Computed values

1. Cd3Zn2TeSe4 (space group Cm): DFT (PBEsol) formation enthalpy -0.5 eV per atom
2. TaAu5 (space group C2/m): PET-MAD-S 1.6 (machine-learned potential) formation enthalpy 0.0 eV per atom
3. Ga5AlPNAs4 (space group Cm): AM05 (remark: doubtful: it includes the strain energy of another functional's geometry) formation enthalpy -0.3 eV per atom
4. HgSb2S2Cl2 (space group C2/m): DFT (PBEsol) formation enthalpy -0.5 eV per atom
5. HfNb11 (space group Cmmm): PET-MAD-S 1.6 (machine-learned potential) formation enthalpy 0.0 eV per atom
6. Cd2SnS4 (space group I-4): r2SCAN meta-GGA formation enthalpy -0.6 eV per atom
7. BaSrRu2O6 (space group P63/mmc): DFT (PBEsol) formation enthalpy -1.9 eV per atom
8. Ga4TeSe2S (space group P2/m): PET-MAD-S 1.6+D3(BJ) (machine-learned potential) formation enthalpy -0.6 eV per atom